- adsorbate-free (100) surface of Si₀.₅Ge₀.₅ with p(2×2)-ordered tilted dimers, Mo atom (in ClMoO2; bonded to 2 O and Cl, and to Ge of the surface) of reacted MoO2Cl2 (split into ClMoO2 (on Ge and Si) and Cl (on Si)), coverage = 0.82/nm2: r2SCAN+rVV10 (remark: one random arrangement of the alloy; other products may be lower) shortest Mo–O bond length 1.67 Å, longest Mo–O bond length 1.90 Å, Mo–Cl bond length 2.24 Å, Mo–Ge bond length to the surface 2.45 Å, height relative to the topmost heavy atom of the surface before adsorption 1.5 Å
- hydroxylated α-cristobalite SiO₂(101) (single silanols, 4.9 OH/nm²), Mo atom (in ClMoO2; bonded to 2 O and Cl, and to O of the surface) of the adsorbed product of the step O-SiMe3* + MoO2Cl2 → O-MoO2Cl* + SiMe3Cl (earlier: SiMe3(NMe2) binds at O-H and loses NMe2 as HNMe2), coverage = 0.61/nm2: r2SCAN+rVV10 (remark: the product may have lower forms) shortest Mo–O bond length 1.67 Å, longest Mo–O bond length 1.70 Å, Mo–Cl bond length 2.28 Å, Mo–O bond length to the surface 1.86 Å, height relative to the topmost heavy atom of the surface before adsorption 1.4 Å
- Mo(110)-(2×1) with 0.5 ML of O in threefold hollow sites, surface Mo atom (bonded to 2 O and 10 Mo, and to S of the adsorbate; 1.1 Å below the adsorbate-free surface's top heavy atom) beside reacted H2S (split into SH (on Mo) and H (on Mo)), coverage = 0.89/nm2: r2SCAN+rVV10 (remark: other products may be lower) shortest Mo–O bond length 2.05 Å, longest Mo–O bond length 2.06 Å, shortest Mo-Mo bond distance 2.67 Å, d_max(Mo–Mo) 3.17 Å, d(Mo–S_ads) 2.73 Å
- clean Cu(111) surface, Mo atom (in MoO2; bonded to 2 O, and to 3 Cu of the surface) of the adsorbed product of the step MoO2Cl* → MoO2* + Cl* (earlier: MoO2Cl2 dissociates at its bond to Cl), coverage = 1.14/nm2: r2SCAN+rVV10 (remark: the product may have lower forms) shortest Mo–O bond length 1.69 Å, longest Mo–O bond length 1.77 Å, minimum Mo–Cu bond distance to the substrate 2.49 Å, max. Mo-Cu bond length (adsorbate-substrate) 3.02 Å, height relative to the topmost heavy atom of the surface before adsorption 2.0 Å